DFT results

Crystal, Space group, Case, Functional, Electron affinity [eV]
monoclinic strontium manganese zirconium nitride SrMnZrN₃, P2₁/m, "(1 1 0) facet, 9.0 Å film", GGA-PBEsol, 2.87